amorphous Al2O3 with 7.2 OH per nm², B atom (bonded to 3 F, and to O of the surface) of intact adsorbed BF3, coverage 0.90 per nm² by PBEsol ΔSCF on r2SCAN+rVV10 geometries (remark: its lab check passed, but had no case like this; one small patch, and a learned potential made the glass; the surface is metastable, as it has a lower form; a bond of the surface opens) => core-level B 1s binding energy (from the vacuum level of the adsorbate-free surface, calibrated to one measured line) 199.52 eV
pristine Ru(0001), B atom (in BCl2; bonded to 2 Cl, and to 3 Ru of the surface) of the adsorbed product of the step BCl3 → BCl2* + Cl*, adsorbate coverage of 0.99 per nm² by RPBE ΔSCF on r2SCAN+rVV10 geometries (remark: its lab check passed, but had no case like this; the product may have lower forms) => core-level B 1s binding energy (from the Fermi level, calibrated to one measured line) 190.41 eV